Computed values

According to RPBE on rescaled r²SCAN geometries, an additional N atom in a-Ti$_{35}$Si$_{22}$N$_{43}$ (averaged over structural models, half occupation of the deepest site at equilibrium with ideal-gas N$_2$) (remark: not checked against measurements; a most stable site has a host atom moved to another place, and a lower one may have been missed; a learned potential made the glass) has a gas pressure at 25 °C as log₁₀(p/bar) of -37.1, a gas pressure at 100 °C as log₁₀(p/bar) of -27.8 and a gas pressure at 400 °C as log₁₀(p/bar) of -11.3.
At the r2SCAN level, an additional He atom in a-Ti$_{35}$Si$_{22}$N$_{43}$ (mean over cells, most stable site half filled in equilibrium with ideal He gas) (remark: not checked against measurements; the glass itself settled at a site, which makes this unsure; a most stable site has a host atom moved to another place, and a lower one may have been missed; leaves out a cell whose lowest site has an imaginary mode; a learned potential made the glass) shows a gas pressure at 25 °C as log₁₀(p/bar) of 15.4, a gas pressure at 100 °C as log₁₀(p/bar) of 13.5 and a gas pressure at 400 °C as log₁₀(p/bar) of 10.0.